{"formula": "O1-CoO2", "xc": "r2SCAN+rVV10", "crystal density [g/cc]": 5.22, "signed distance to the hull of all other phases (positive above) [meV per atom]": 119, "cohesive energy (E_coh) [eV per atom]": 4.61}
{"formula": "Ir2CoMn", "sg": "P4/mmm", "xc": "r²SCAN", "maximum on-site magnetic moment [Bohr magnetons]": 3.42, "Js [T]": 0.09, "abs(P(EF)) [%]": 49, "ferromagnetic stabilization energy relative to the lowest competing magnetic order [meV per magnetic atom]": -119.5}
{"formula": "MnLiF5", "sg": "Pmmn", "xc": "r2SCAN+rVV10", "enthalpy of formation [eV per atom]": -2.81}
{"formula": "AgAc2O4", "sg": "I4/mmm", "xc": "r2SCAN+rVV10", "crystal density [g/cc]": 9.27, "cohesive energy (E_coh) [eV per atom]": 5.75, "DOS(EF) [per eV per atom]": 0.13}